{"compound": "NbCu₇", "space_group": "No. 225", "system": "constrained to the CrCu₇ lattice", "method": "r²SCAN", "mean distance to the nearest neighbour [Å]": 2.567, "mean distance from the Nb site to its 12 nearest neighbours [Å]": 2.567}
{"compound": "Nb₃W₆Mo₂", "space_group": "No. 12", "system": "constrained to the V₃W₆Mo₂ lattice", "method": "r²SCAN", "mean distance to the nearest neighbour [Å]": 2.681, "mean distance from the Nb site to its 8 nearest neighbours [Å]": 2.701}
{"compound": "Y2ScInN4", "space_group": "Pmmm", "system": "on the lattice of Y2ScGaN4", "method": "r²SCAN", "mean distance to the nearest neighbour [Å]": 2.319, "mean distance from the In site to its 6 nearest neighbours [Å]": 2.383}
{"compound": "Hf₂Sn₃S₁₀", "space_group": "No. 12", "system": "constrained to the Hf₂Sn₃Se₁₀ lattice", "method": "r²SCAN+D3(BJ)", "mean distance to the nearest neighbour [Å]": 2.587, "mean distance from the S site to its 3 nearest neighbours [Å]": 2.602}
{"compound": "Hf4C2AsSe", "space_group": "P-6m2", "system": "-2.25% biaxial strain in the (0001) plane, other dimensions held", "method": "r²SCAN", "mean distance to the nearest neighbour [Å]": 2.384, "shortest distance from Se to its first shell of neighbours [Å]": 2.719, "longest distance from Se to its first shell of neighbours [Å]": 2.719}
{"compound": "Mo₅Pd", "space_group": "No. 65", "system": "constrained to the Nb₅Pd lattice", "method": "r²SCAN", "mean distance to the nearest neighbour [Å]": 2.777, "mean distance from the Mo site to its first shell of neighbours [Å]": 2.987}
{"compound": "CuPtNi₂Al₂", "space_group": "No. 38", "system": "[001] axis strained by +1.6%, remaining dimensions unchanged", "method": "r²SCAN", "mean distance to the nearest neighbour [Å]": 2.544, "shortest distance from Cu to its first shell of neighbours [Å]": 2.564, "longest distance from Cu to its first shell of neighbours [Å]": 2.678}
{"compound": "Cu₂InGa₄", "space_group": "No. 12", "system": "constrained to the Ag₂InGa₄ lattice", "method": "GGA-PBEsol", "mean distance to the nearest neighbour [Å]": 2.711, "mean distance from the Cu site to its 10 nearest neighbours [Å]": 2.823}
{"compound": "ZrO₂", "space_group": "No. 29", "system": "shear strain of +3% between the [010] and [100] directions", "method": "HSE", "mean distance to the nearest neighbour [Å]": 2.061, "shortest distance from Zr to its first shell of neighbours [Å]": 2.027, "longest distance from Zr to its first shell of neighbours [Å]": 2.288}
{"compound": "Sr2PtCu", "space_group": "P63/mmc", "system": "+3% biaxial strain in the (0001) plane, other dimensions held", "method": "r²SCAN", "mean distance to the nearest neighbour [Å]": 2.899, "shortest distance from Pt to its first shell of neighbours [Å]": 2.595, "longest distance from Pt to its first shell of neighbours [Å]": 2.595}
{"compound": "tetragonal PbTiO₃", "space_group": "No. 99", "system": "shear strain of +1.5% between the [110] and [001] directions", "method": "HSE", "mean distance to the nearest neighbour [Å]": 1.962, "shortest distance from O to its first shell of neighbours [Å]": 1.716, "longest distance from O to its first shell of neighbours [Å]": 1.981}
{"compound": "La₃Li₂Ga₂", "space_group": "No. 12", "system": "constrained to the La₃Cu₂Ga₂ lattice", "method": "r²SCAN", "mean distance to the nearest neighbour [Å]": 2.726, "mean distance from the Li site to its 3 nearest neighbours [Å]": 2.596}
{"compound": "LiNbO3-type ZnSnO3", "space_group": "R3c", "system": "+3.6% uniaxial strain along [1-100], other dimensions held", "method": "HSE", "mean distance to the nearest neighbour [Å]": 2.030, "shortest distance from Sn to its first shell of neighbours [Å]": 2.045, "longest distance from Sn to its first shell of neighbours [Å]": 2.139}
{"compound": "ordered HgSnS₀.₅Te₁.₅", "space_group": "No. 47", "system": "constrained to the Pb₂Sn₂STe₃ lattice", "method": "r²SCAN", "mean distance to the nearest neighbour [Å]": 3.054, "mean distance from the Hg site to its 6 nearest neighbours [Å]": 3.168}
{"compound": "wurtzite GaP", "space_group": "No. 186", "system": "shear strain of +3.38% between the [11̄00] and [112̄0] directions", "method": "HSE", "mean distance to the nearest neighbour [Å]": 2.350, "shortest distance from P to its first shell of neighbours [Å]": 2.350, "longest distance from P to its first shell of neighbours [Å]": 2.373}
{"compound": "CdGe₂O₂Cl₂", "space_group": "No. 12", "system": "constrained to the CdSn₂O₂Cl₂ lattice", "method": "r²SCAN+rVV10", "mean distance to the nearest neighbour [Å]": 2.177, "mean distance from the Ge site to its 3 nearest neighbours [Å]": 2.061}